Simulation summary

When the hydrogen–nitrogen complex (H_i–N_i) in monoclinic HfO2 (net spin 0 μB at charge +2 and 1 μB at charge +1, in a metastable form at charge +1) is calculated with r2SCAN (remark: a lower electronic state was found; one charge is never the lowest (negative U); from an extrapolated curve; such values missed their lab check), the Franck–Condon relaxation energy in charge state +1 after a vertical transition from charge state +2 is 4.04 eV. When the reaction MoO2Cl2 → MoO2Cl* + Cl* at a full inhibitor layer of hexafluoroacetylacetone (enol) (bound by Hhfac → C5HO2F6* + ½ H2; 2.6 per nm²) on bare Mo(110) (1.54 nm² cell) is calculated with optB88-vdW//r²SCAN+rVV10 (remark: not checked against measurements; the top may be a constrained point on the way into the layer), the ΔE‡ relative to the separated reactants is 1.75 eV. When the reaction O-[C4H12NSi]* + Ru(acac)3 → O-Ru(acac)2* + [C4H12NSi]acac (Ru(acac)3 = tris(acetylacetonato)ruthenium) at a full inhibitor layer of bis(dimethylamino)dimethylsilane (bound by SiMe2(NMe2)2 + H* → SiC4H12N* + C2H7N; 0.7 per nm²) on methylated amorphous SiO2 with 2.8 Si-CH3/nm² and 1.4 OH/nm² (model of SiOCH) (1.45 nm² cell) is calculated with rev-vdW-DF2//r²SCAN+rVV10 (remark: not checked against measurements; one patch of a glass that a learned potential made; the slab may have a lower form), the ΔE_rxn (separated reactants → adsorbed products) is 0.19 eV and the net reaction energy with reactants and products at infinite separation is 1.82 eV. We ran r²SCAN+rVV10 on P21/c Hf0.5Zr0.5O2 with 12.5% of the cations replaced by Fe, charge-balanced by O vacancies at 3.12% site concentration (stress-free, one quasi-random Hf14Zr14Fe4O62 cell) and found that its average clamped static dielectric constant is 18.9, its lowest principal static dielectric constant at constant strain is 16.1, its middle principal static relative permittivity at fixed strain is 19.3 and its largest principal static dielectric constant at fixed strain is 21.2. When the reaction [C6H13S]* + Ru(tmm)(CO)3 → [C6H13S]Ru(tmm)(CO)2* + CO (Ru(tmm)(CO)3 = tricarbonyl(trimethylenemethane)ruthenium) at a full inhibitor layer of hexanethiol (bound by HexSH → C6H13S* + ½ H2; 6.1 per nm²) on bare Cu(111) (1.48 nm² cell) is calculated with rev-vdW-DF2//r²SCAN+rVV10 (remark: not checked against measurements; a structure isn't fully relaxed; from a constrained structure, not a true saddle; its electronic state is in doubt), the ΔE‡ relative to the separated reactants is 9.40 eV and the barrier height measured from the adsorbed state is 9.62 eV. We ran r2SCAN on an O atom (bonded to 1 In, 1 Ga and 1 Zn; to 1 In, 1 Ga and 2 Zn without the defect; 2.49 Å from the defect) at an O vacancy (charge +2; the missing O was bonded to 2 In and 1 Ga; nearest metals In at 2.4 Å, In at 2.5 Å, Ga at 2.9 Å, Ga at 3.0 Å and Zn at 3.1 Å) in amorphous InGaZnO4 of low density (5.53 g/cm³) (remark: such values missed their lab check; a learned potential made the glass) and found that its ¹⁷O quadrupolar coupling constant C_Q is 4.40 MHz and its electric-field-gradient (EFG) asymmetry η is 0.74. We ran r2SCAN on fcc Al Σ9 (221)[1-10] symmetrical tilt grain boundary with Cd impurity (substituting for Al 1.8 Å from the boundary plane, one solute atom per 0.96 nm²) (remark: this method missed its lab check) and found that its energy change on moving the solute from a substitutional site in bulk Al to the segregation site is -0.22 eV. We ran PBEsol on HSE06 geometries on C on Si's site in beta-Si3N4 (P63/m) (charge +1, spin 1/2, about Cs symmetry, nucleus: Si with 4 N at 1.73 to 1.75 Å, 3.35 Å from the atom with the most spin, mean of 2 alike) and found that its ∫(ρ↑ − ρ↓) dV over the atom's Voronoi cell is 0.002 electrons. We ran r²SCAN+rVV10 on the reaction [C5H7O2]* + Mo(C6H6)2 → [C5H7O2]Mo(C6H6)* + C6H6 at a full inhibitor layer of acetylacetone (enol) (bound by Hacac + OH* → C5H7O2* + H2O; 3.6 per nm²), less one molecule per cell, on amorphous Al2O3 with 7.2 OH per nm² (1.11 nm² cell) (remark: not checked against measurements; a lower path may exist; a structure isn't fully relaxed; an unconfirmed saddle; one patch of a glass that a learned potential made; the slab has a lower form) and found that its ΔE‡ relative to the separated reactants is 1.77 eV. When a freestanding 3.07 nm thick membrane with (111) surface orientation, made of CoSi2 (Fm-3m) (30 atomic layers, both faces Si-terminated and cut 0.77 Å above the next Co layer, with 8.2 N atoms/nm² adsorbed in an ordered layer on the top face) is calculated with r2SCAN (remark: the adsorbed layer is unstable against desorbing as molecules), the z(N) − z(highest film atom) is 0.50 Å, the shortest N(ads)–Si interatomic distance is 1.74 Å and the shortest N(ads)–Co interatomic distance is 1.91 Å. We ran r²SCAN+rVV10 on the reaction [C4H10O3P]H* + Hf(NMe2)4 → [C4H10O3P]Hf(NMe2)3* + HNMe2 (Hf(NMe2)4 = tetrakis(dimethylamido)hafnium) at a full inhibitor layer of butylphosphonic acid (bound by BuPO3H2 → PC4H10O3* + ½ H2; 5.7 per nm²), less one molecule per cell, on clean (0001) surface of ruthenium (1.57 nm² cell) (remark: not checked against measurements; a lower path may exist; an inhibitor lifts off the surface, over an unknown barrier; from a constrained structure, not a true saddle; the reference layer relaxed to a lower form) and found that its ΔE‡ relative to the separated reactants is 0.64 eV and its barrier height measured from the adsorbed state is 1.28 eV. When the gas-phase dissociation Mo(NMe2) → Mo + NMe2 is calculated with ωB97M-V//ωB97X-D3(BJ) (remark: not checked against measurements), the BDE(0 K) is 2.18 eV. We ran PBEsol ΔSCF on r²SCAN+rVV10 geometries on a Cl atom (bonded to Si of the surface) of reacted SnCl4 (split into Cl3Sn (on Si) and Cl (on Si)) on H-terminated Si(100)-(2×1) (one H per dimer atom) (coverage 0.85 per nm²) (remark: not checked against measurements; other products may be lower) and found that its Cl 2p3/2 binding energy shift relative to Cl bonded to Sn in gas-phase SnCl4 is -2.50 eV. We ran harmonic transition-state theory on r²SCAN+rVV10//rev-vdW-DF2 on Mo(NH2)I4* → Mo(HI)(NH)I3* on the Mo/N-terminated β-Mo2N(001) surface (remark: the same calculation in rev-vdW-DF2 missed its lab check on barriers; only an estimate, as no saddle converged) and found that its log10 of the forward rate constant in s⁻¹ at 200 °C is -3.4, its log10 of the forward rate constant in s⁻¹ at 300 °C is -0.2 and its log10 of the forward rate constant in s⁻¹ at 400 °C is 2.0. When an O vacancy near the interface of SiO2 on Si(001) (model 2) (2.5 Å into the amorphous SiO2 from interface 1, at a site bonded to 2 Si) is calculated with HSE06 (remark: one site in one model; one charge is only metastable; this method missed its lab check; includes rebonding), the mass-weighted atomic displacement on charge capture or emission, ΔQ (+1/0) is 14.2 amu^½ Å. When an interstitial boron atom (B_i) in ordered In0.125Al0.875N (Cm) (an ordered alloy) is calculated with HSE06, the nearest-neighbour B–N distance, charge state +3 is 1.47 Å, the nearest-neighbour B–N distance, charge state +2 is 1.55 Å, the nearest-neighbour B–N distance, charge state +1 is 1.61 Å, the nearest-neighbour B–N distance, charge state 0 is 1.34 Å and the nearest-neighbour B–N distance, charge state -1 is 1.41 Å. We ran r²SCAN+rVV10 on Au adatom on free-standing monolayer SnO (remark: such values missed their lab check) and found that its (0/-1) CTL above the VBM is 1.69 eV, its (0/-1) CTL below the CBM is 1.73 eV, its vacuum-referenced (0/-1) charge transition level is -4.17 eV, its (-1/-2) CTL above the VBM is 4.10 eV, its (-1/-2) CTL below the CBM is -0.69 eV and its vacuum-referenced (-1/-2) charge transition level is -1.75 eV. We ran DD-RSH-CAM on an interstitial aluminum atom (Al_i) in wurtzite CdS (remark: a lower state may be missing; the guest may have taken a host atom's site; a charge may not be stable; this method missed its lab check on levels) and found that its luminescence band width at 300 K for capture of a hole by the defect with charge +2 is 0.41 eV. When B impurity diffusion in bulk bcc-W is calculated with RPBE (remark: the same calculation in r2SCAN missed its lab check), the relative energy of substitutional B, referenced to the most stable B state there is 0.55 eV and the interstitial boron energy relative to the most stable boron state there is 0.00 eV. We ran ωB97M(2)//PBE0-D3(BJ) on the gas-phase reaction SnMe3(NEtMe) → SnMe3 + NEtMe (remark: not checked against measurements) and found that its bond dissociation energy at 298 K (as an enthalpy) is 272.5 kJ/mol. When the reaction Si2H6(g) → SiH3* + SiH3* (dissociative adsorption; SiH3 goes to the Si atom and SiH3 to the Ge atom) at the two atoms of one dimer (bare Si and bare Ge) on otherwise H-covered Si(001)-2×1 (2.36 nm² cell) is calculated with transition-state theory on ωB97M-V//r²SCAN+rVV10 with a CCSD(T) cluster correction (remark: r2SCAN+rVV10 missed its lab check on barriers), the log10(k/s⁻¹) from the adsorbed state at 800 °C is 8.6 and the log10(k/s⁻¹) from the adsorbed state at 1000 °C is 9.1. We ran RPBE at r²SCAN's lattice on a nitrogen substitutional on carbon (N_C) in 4H-SiC (P6_3mc) (4H polytype, charge +1, C3v symmetry, atom: the defect's N, with 4 Si as neighbours) and found that its Einstein wavenumber ν̃_E in the stiffest direction with the remaining atoms held fixed is 593 cm-1.